Computed values

Q: What does optB88-vdW//rev-vdW-DF2 give for the reaction Mo(CH2CHCH2)Cp(CO)2* → Mo(cyclo[CCHCHCHCH])(CH2CHCH2)(CO)2* + H* on Mo(110) (remark: this method puts whole depositions too far uphill)?
A: The reaction energy at infinite separation of the adsorbed species is -0.69 eV.

Task: estimate the optB88-vdW//r2SCAN+rVV10 result for the reaction RuO4 → RuO3* + O* at a full inhibitor layer of butanal (bound by butanal → C4H7O* + ½ H2; 3.8 per nm²), less one molecule per cell, on clean Ru(0001) (1.57 nm² cell) (remark: not checked against measurements; the inhibitors move aside, over an unknown barrier).
Answer: energy of the adsorbed products relative to the separated reactants -4.00 eV